DFT results

uncovered TiN(100) vs. amorphous Si3N4 functionalized with NH2 at 4.3/nm² and NH at 4.3/nm², initial uptake of tricarbonyl(trimethylenemethane)ruthenium after the inhibitor pyrrole (100 Pa; a layer with a one-molecule gap in each cell wherever it stays), P_prec = 10 Pa by transition-state theory on r²SCAN+rVV10 (no better than guessing on published processes) (remark: this method missed its lab check on sticking probabilities; first steps on ideal surfaces, not a film's selectivity; one patch of a glass that a learned potential made; the limits are for a further step that takes 1 s or no time; the slab has a lower form; this approach missed its lab check on selectivity; uptake on Si3N4 is rough; uptake on TiN(100) is rough) -> lower limit of log10 of the uptake rate on TiN(100) over that on Si3N4 at 150 °C -1.1, lower limit of log10 of the uptake rate on TiN(100) over that on Si3N4 at 250 °C -0.9, lower limit of log10 of the uptake rate on TiN(100) over that on Si3N4 at 350 °C -0.8, upper-bound log10 uptake-rate ratio TiN(100)/Si3N4 at 150 °C 13.8, upper-bound log10 uptake-rate ratio TiN(100)/Si3N4 at 250 °C 8.7, upper-bound log10 uptake-rate ratio TiN(100)/Si3N4 at 350 °C 7.3